Computed values

| compound | space group | case | functional | result |
|---|---|---|---|---|
| Sn₃GeSi₂N₈ | Pm | +1% (001) biaxial strain | PBEsol | a-axis length 8.212 Å; unit cell dimension b 3.203 Å; cell length c 8.230 Å; ρ_calc 5.206 g/cm^3; average distance from each atom to its closest neighbor 1.846 Å; minimum distance from Sn to its nearest neighbors 1.980 Å |
| ErNbMo4 | F-43m | -2% uniaxial strain along [110] | SevenNet-l3i5 (machine-learned potential) | energy difference ΔE with respect to the unstrained lattice 2.160 meV per atom; σ_uniaxial (tensile > 0) -1.893 GPa |